Calculated properties

Crystal & System & Functional & Remark & Result \\
\hline
densified a-SiO2 & reaction Si-O + NH3 → Si-NH2 + H-O of one molecule with one Si-O bond, lowest found in a search over such bonds & rev-vdW-DF2 on r2SCAN+rVV10 geometries & barely checked against measurements; the glass is a bond-switching model; probably about 0.2 eV too low, to judge by coupled cluster on molecules & reaction barrier measured from the free molecule and the empty glass 0.41 eV \\
a-GeSe2 & reaction Se-Se + H2 → Se-H + H-Se of one molecule with one Se-Se bond, at one 2.34 Å bond picked as typical, with the attacked Se bonded to 1 Se and 1 Ge, and the leaving Se to 1 Se and 1 Ge at an angle of 102° to the bond & rev-vdW-DF2 on r2SCAN+rVV10 geometries & barely checked against measurements; a learned potential made the glass; other bonds change too; probably about 0.2 eV too low, to judge by coupled cluster on molecules & reaction barrier measured from the free molecule and the empty glass 1.72 eV; activation energy relative to the molecule's lowest-energy state next to the bond 1.56 eV \\
a-Al2SiO5 & reaction Al-O + HBr → Al-Br + H-O of one molecule with one Al-O bond, at one 1.81 Å bond picked as typical, with the attacked Al bonded to 4 O, and the leaving O to 3 Al at angles of 110° and 115° to the bond & r2SCAN+rVV10 & barely checked against measurements; a learned potential made the glass; other bonds change too; probably about 0.2 eV too low, to judge by coupled cluster on molecules; the search is unsure in glasses with a metal; the attacked bond doesn't fully break & reaction barrier measured from the free molecule and the empty glass 3.02 eV; activation energy relative to the molecule's lowest-energy state next to the bond 1.18 eV \\
β-Si3N4(0001) with OH and NH coverages of 6.0 and 6.0 nm⁻² & etch step (*N)SiF3 + HF(g) + H2O(g) → *NH + H2O(g) + SiF4(g) (HF breaking the last Si-N back bond, with H2O as the proton's relay; once the site has reacted with 2 HF), 1.50 nm² cell & HSE06-D3(BJ)//r2SCAN+rVV10 & r2SCAN+rVV10 missed its lab check on barriers; the reference surface relaxed to a lower form; the surface is metastable, as it has a lower form & barrier height relative to the separated reactants 0.35 eV; activation energy of the reverse reaction starting from the adsorbed products 1.87 eV \\
SiOₓ (amorphous, x = 1.75, cell formula Si40O70) & reaction Si-Si + NH3 → Si-NH2 + H-Si of one molecule with one Si-Si bond, at one 2.37 Å bond picked for a low transition state, with the attacked Si bonded to 3 O and 1 Si, and the leaving Si to 3 O and 1 Si at angles of 107°, 110° and 112° to the bond & r2SCAN+rVV10 & barely checked against measurements; the glass is a bond-switching model; probably about 0.2 eV too low, to judge by coupled cluster on molecules & reaction barrier measured from the free molecule and the empty glass 1.32 eV; activation energy relative to the molecule's lowest-energy state next to the bond 2.01 eV \\
porous organosilica glass (SiCOH) with Me/Si = 2/3 (simulation cell: Si27C18O45H54) & reaction Si-CH3 + CH3OH → Si-OCH3 + CH4 of one molecule with one Si-CH3 bond, at one 1.84 Å bond picked as typical, with the attacked Si bonded to 3 O and 1 C, and the leaving C to 3 H and 1 Si at angles of 111°, 111° and 111° to the bond & r2SCAN+rVV10 & barely checked against measurements; the glass is a bond-switching model; probably about 0.2 eV too low, to judge by coupled cluster on molecules & reaction barrier measured from the free molecule and the empty glass 1.63 eV; activation energy relative to the molecule's lowest-energy state next to the bond 2.12 eV \\
amorphous SiOCN with 11% H (modelled as Si40O40N18C10H14) & reaction Si-O + CH3OH → Si-OCH3 + H-O of one molecule with one Si-O bond, mean over 3 typical bonds & rev-vdW-DF2 on r2SCAN+rVV10 geometries & barely checked against measurements; the glass is a bond-switching model; probably about 0.2 eV too low, to judge by coupled cluster on molecules; at some sites the attacked bond doesn't fully break; at some sites a higher saddle may lie on the way & reaction barrier measured from the free molecule and the empty glass 2.20 eV; activation energy relative to the molecule's lowest-energy state next to the bond 2.72 eV \\
amorphous Si4O5N2 & reaction Si-O + H2 → Si-H + H-O of one molecule with one Si-O bond, at one 1.65 Å bond picked for a low transition state and for a low product, with the attacked Si bonded to 2 O and 2 N, and the leaving O to 2 Si at an angle of 91° to the bond & r2SCAN on r2SCAN+rVV10 geometries & barely checked against measurements; a learned potential made the glass; other bonds change too; probably about 0.2 eV too low, to judge by coupled cluster on molecules & reaction barrier measured from the free molecule and the empty glass 1.45 eV; activation energy relative to the molecule's lowest-energy state next to the bond 0.81 eV \\